Calculated properties

MoO2F2* → MoO2F* + F* on Mo(110) already carrying 10.7 × 10¹⁴ H adatoms/cm², surface cell area 1.12 nm² | harmonic transition-state theory on optB88-vdW//rev-vdW-DF2 (remark: the same calculation in rev-vdW-DF2 missed its lab check on clean surfaces' barriers; may be too fast, as any rise to the separated fragments isn't counted) | 200 °C forward rate constant, log10(k/s⁻¹) 8.9 | 300 °C forward rate constant, log10(k/s⁻¹) 9.7 | 400 °C forward rate constant, log10(k/s⁻¹) 10.2 | log10 γ (reaction probability per gas-phase collision with the surface, no blocking by the layer, 300 °C) 0.0
the gas-phase dissociation MeCpH⁺ → C5H5 (SMILES [C]1=CC=CC1) + CH3⁺, parent molecule: 1-methylcyclopentadiene | ωB97M-V//ωB97X-D3(BJ) (remark: not checked against measurements) | E_diss at 0 K 6.52 eV
a Ga dangling bond (backed by three N) with added OH near the interface of Al2O3 on Al0.25Ga0.75N(0001), 0.8 Å into the Al0.25Ga0.75N from interface 1, the Ga face, (0001), of Al0.25Ga0.75N against Al2O3 | hybrid DFT (HSE06) (remark: one site in one model; shallow levels aren't counted; a lower structure may be missing; the passivant also bonds to other atoms) | stable charge state q for EF anywhere in the Al0.25Ga0.75N band gap 0.00 e
gas-phase reaction Ru(chd)(CO)2 + Si(NH2)4 → RuH(NHSi(NH2)3)(chd)(CO)2, second reactant: a molecular model of an amino group; surface modeled: silicon nitride; chd: 1,3-cyclohexadiene | PBE0-D3(BJ)//ωB97X-D3(BJ) (remark: not checked against measurements) | enthalpic barrier at 298 K from infinitely separated reactants along the singlet reaction path 82.2 kJ/mol
gas-phase dissociative electron attachment e⁻ + n-C5H12 → nBu + CH3⁻, parent molecule: pentane | r2SCAN-D4//ωB97X-D3(BJ) (remark: not checked against measurements) | thermochemical onset at 0 K 3.52 eV
Ge(100)-(2×1) surface made up of H–Ge–Ge–OH dimers with all OH groups on one side of the row, band of the antisymmetric Mo-O stretch of O bonded to Mo (mixed with the bend of OH bonded to Ge; one mode per cell) at the reacting site after the step O-H* + MoO2Cl2 → O-MoO2Cl* + HCl, cell area 1.3 nm² | DFT-PBEsol (remark: the product may have lower forms) | harm. freq. 931 cm⁻¹
gallium zinc oxide (amorphous, 1 Ga per 1 Zn), Zn atom (bonded to 4 O; 2.92 Å from the defect) at an O vacancy holding two H (charge 0; as two H on metals; the missing O was bonded to 2 Ga and 1 Zn; nearest metals Ga at 1.8 Å, Zn at 1.9 Å, Ga at 2.2 Å, Zn at 3.2 Å and Ga at 3.2 Å) | LAK on r2SCAN geometries (remark: such values missed their lab check; a learned potential made the glass) | ⁶⁷Zn NMR quadrupolar coupling parameter C_Q -28.0 MHz
structurally rearranged NH2- and NH-functionalized amorphous Si3N4 that has adsorbed 0.9 HF molecules per square nanometer, removal of one surface atom as NH3(g), 1.16 nm² surface cell | HSE06//r2SCAN+rVV10 (remark: not checked against measurements; a rebuilt layer, which a real surface needn't reach; an upper bound; one patch of a glass that a learned potential made) | E_rem, lowest value among the sites found, any ligands sourced from the surface 3.11 eV